[BEEF-vdW on rev-vdW-DF2 geometries] clean NiAl(110) surface, ordered monolayer of the alcohol C18H38O (R-OH → RO* + ½ H2, R = octadecyl) (remark: not checked against measurements; a small difference, which magnifies errors): ΔE per added molecule (3.46 → 4.33 molecules/nm², ΔE < 0 favorable) = -1.7 eV